Computed values

crystal, space group, lab value, functional, remark, result
Ga3 N6 Sc2 Y1, "Cm, monoclinic", -, DFT-r2SCAN, -, enthalpy of formation -1.07 eV/atom
Li4YTaO6, C2, -, DFT-PBEsol, doubtful, hole effective mass m_h* harmonically averaged over directions 1.742 mₑ
Al1 C2 Ga1 Y6, "Fm-3m, cubic", -, PET-MAD-S 1.6 (machine-learned potential), -, bulk modulus B_0 87 GPa
nickel (Ni), "Im-3m, cubic", "Ni (bcc, Im-3m): saturation moment per atom = 0.52 μB (film, grown on GaAs(100), thickness up to 3.5 nm)", SCAN, -, magnetic moment per atom 0.67 μB/atom